{"formula": "OsAl", "sg": "#221", "case": "vacancy-assisted Sc migration, Al-site substitutional–vacancy pair, vacancy also on the Al site", "xc": "DFT-r2SCAN", "remark": "not checked against measurements; in the lowest pair an atom of Os has filled the Al vacancy and left its own site empty", "solute–vacancy binding energy (positive = attractive) [eV]": 0.22}
{"formula": "NbN", "sg": "#187", "case": "vacancy-assisted Y migration, Nb-site substitutional–vacancy pair, vacancy also on the Nb site", "xc": "DFT-r2SCAN", "remark": "not checked against measurements", "solute–vacancy binding energy (positive = attractive) [eV]": 0.82}